compound  case  functional  remark  result
amorphous InGaZnO$_4$ with a low mass density of 5.24 g cm⁻³  In atom (neighbours O at 2.05, 2.17, 2.18, 2.19, 2.29 and 2.60 Å; nearest metal Zn at 3.14 Å; 4.47 Å from the defect) at an O vacancy (charge +1; the missing O was bonded to 2 Ga and 1 Zn; nearest metals Ga at 1.8 Å, Ga at 1.8 Å, Zn at 2.2 Å, Ga at 3.2 Å and In at 3.4 Å)  HSE06 on r2SCAN geometries  a learned potential made the glass; this form is never the stable one in HSE06  net s spin on the atom (in its PAW sphere) 0.003 electrons; net p spin on the atom (in its PAW sphere) 0.002 electrons; net d spin on the atom (in its PAW sphere) 0.001 electrons
a-SiO$_2$ (4.1 OH/nm²)  surface O atom (bonded to Si, and to W of the adsorbate; 0.4 Å below the adsorbate-free surface's top heavy atom; one of 3 alike) beside the adsorbed product of the step O-H* + (O)2WF4* → (O)3WF3* + HF (earlier: WF6 binds at O-H and loses F as HF, then the grafted group loses F as HF to another O-H), coverage 0.69 × 10¹⁴ cm⁻²  r2SCAN ΔSCF on r2SCAN+rVV10 geometries  its lab check passed, but had no case like this; one small patch, and a learned potential made the glass; the surface is metastable, as it has a lower form; the product may have lower forms  core-level O 1s binding energy (from the vacuum level of the adsorbate-free surface, calibrated to one measured line) 537.77 eV; core-level O 1s binding-energy shift (relative to the substrate's own line) -0.43 eV; initial-state part of the O 1s shift (relative to the substrate's own line) 0.39 eV; final-state (screening) part of the O 1s shift (relative to the substrate's own line) -0.82 eV
partially Br-substituted Si(110):H (one H per top Si atom, 4.8 H nm⁻² exchanged for Br)  reaction H(surface) + HBr(g) → Br(surface) + H2(g), periodic surface cell, 1.25 nm² in area  rev-vdW-DF2//r2SCAN+rVV10  r2SCAN+rVV10 missed its lab check on metals  mean reaction energy (from zero up to this coverage) -0.83 eV; mean reaction energy (from 2.4 per nm² up to this coverage) -0.78 eV
a-HfO$_2$ (6.7 OH/nm²)  reaction O-H* + ZrCl4 → O-ZrCl3* + HCl, 1.19 nm² of surface per supercell  rev-vdW-DF2//r2SCAN+rVV10  not checked against measurements; includes a surface proton's move; one patch of a glass that a learned potential made  reaction energy (from the separated reactants to the adsorbed products) -1.51 eV; reaction energy (from the separated reactants to the separated products) -1.22 eV; desorption energy of the gaseous product 0.28 eV
the reaction CH3CH(CH3)CH2C(CH3)CH3* → CH3CH(CH3)CHC(CH3)CH3* + H* on Ru(0001)  -  harmonic transition-state theory on r2SCAN+rVV10//rev-vdW-DF2  the same calculation in rev-vdW-DF2 missed its lab check on barriers  log10 of the forward rate constant in s⁻¹ (200 °C) 10.7; log10 of the forward rate constant in s⁻¹ (300 °C) 11.1; log10 of the forward rate constant in s⁻¹ (400 °C) 11.4; log10 of the backward rate constant in s⁻¹ (300 °C, per site at unit coverages) 4.8
clean Mo(110) surface  inhibitor layer of acetone (bound by acetone → C3H5O* + ½ H2), 1.54 nm² of surface per supercell  rev-vdW-DF2//r2SCAN+rVV10  r2SCAN+rVV10 missed its lab check on layers' densities and losses  reaction energy per added molecule (from 0 to 0.7 per nm²) -1.96 eV; reaction energy per added molecule (from 0.7 to 1.3 per nm²) -1.93 eV; reaction energy per added molecule (from 1.3 to 2 per nm²) -1.93 eV; reaction energy per added molecule (from 2 to 2.6 per nm²) -1.94 eV; reaction energy per added molecule (from 2.6 to 3.3 per nm²) -1.60 eV; reaction energy per added molecule (from 3.3 to 3.9 per nm²) -1.39 eV
amorphous In-Ga oxide (In:Ga = 3:1)  In atom (bonded to 4 O at 1.97 to 2.10 Å), defect-free, quenched sample 4  r2SCAN with semicore states  such values missed their lab check, which had only other elements; a learned potential made the glass  quadrupole coupling C_Q of ¹¹⁵In -327 MHz